{"formula": "the reaction N2* → 2 N* on Ru(0001) precovered with 5.9 NH per nm²", "case": "1.02 nm² cell", "xc": "rev-vdW-DF2", "remark": "not checked against measurements", "surface reaction energy ΔE, each adsorbate in its own cell [eV]": -0.73}
{"formula": "hydroxylated anatase TiO2(001), with 4.7 terminal OH per nm²", "case": "reaction O-H* + Hf(NMe2)4 → O-Hf(NMe2)3* + HNMe2 (first ligand exchange), 1.28 nm² cell", "xc": "r²SCAN+rVV10", "remark": "not checked against measurements", "energy change on going from the separated reactants to the separated products [eV]": -1.73, "reaction energy from separated reactants to adsorbed products, before desorption [eV]": -2.33, "energy required to desorb the gaseous product [eV]": 0.60}